Calculated properties

* Mo-doped antipolar o-HfO2 (Pbca) with 6.25% Mo and 3.12% compensating vacancies, both as fractions of the cation sites, zero pressure, one Hf29Mo2O64 SQS: GGA-PBEsol (remark: not checked against measurements) energy relative to the polar orthorhombic Pca2_1 phase -10.0 meV per formula unit
* Ce-doped monoclinic HfO2 (P21/c) with 3.12% of cation sites substituted, zero pressure, one Hf31CeO64 SQS: GGA-PBEsol (remark: not checked against measurements) energy relative to the polar orthorhombic Pca2_1 phase -53.3 meV per formula unit
* tetragonal (P42/nmc) HfO2 with Zr on 25% of the cation sites, the dopants occupying adjacent cation planes in turn, normal to the b axis of the polar phase, Hf24Zr8O64 supercell, zero stress: r²SCAN (remark: the same calculation in r2SCAN+rVV10 missed its lab check) energy relative to the polar orthorhombic Pca2_1 phase 69.6 meV per formula unit
* cerium-doped tetragonal ZrO2 (P42/nmc) at 6.25% cation substitution, dopants stacked in consecutive adjacent cation planes normal to the polar structure's c axis, Zr30Ce2O64 supercell, zero stress: GGA-PBEsol (remark: the same calculation in r2SCAN+rVV10 missed its lab check) energy relative to the polar orthorhombic Pca2_1 phase 12.0 meV per formula unit
* P21/c Hf0.5Zr0.5O2 with 3.12% of the cations replaced by Mg, charge-balanced by O vacancies at 1.56% site concentration, zero pressure, one Zr16Hf15MgO63 SQS: HSE06 on r2SCAN+rVV10 geometries (remark: not checked against measurements) energy relative to the polar orthorhombic Pca2_1 phase -65.4 meV per formula unit
* Gd,Ce-codoped m-ZrO2 (P21/c), 6.25% Gd and 3.12% Ce per cation site, compensating V_O on 1.56% of O sites, zero pressure, one Zr29Gd2CeO63 SQS: r2SCAN+rVV10 (remark: not checked against measurements) energy relative to the polar orthorhombic Pca2_1 phase -12.9 meV per formula unit
* P21/c Hf0.5Zr0.5O2 with 18.8% of the cations replaced by Lu, charge-balanced by O vacancies at 4.69% site concentration, zero pressure, one Hf13Zr13Lu6O61 SQS: r2SCAN+rVV10 (remark: not checked against measurements; the polar phase is strongly distorted; the monoclinic phase is strongly distorted) energy relative to the polar orthorhombic Pca2_1 phase -16.8 meV per formula unit
* P42/nmc tetragonal ZrO2 containing 9.38% titanium on the metal sites, zero pressure, one Zr29Ti3O64 SQS: r2SCAN+rVV10 (remark: this method missed its lab check) energy relative to the polar orthorhombic Pca2_1 phase 8.7 meV per formula unit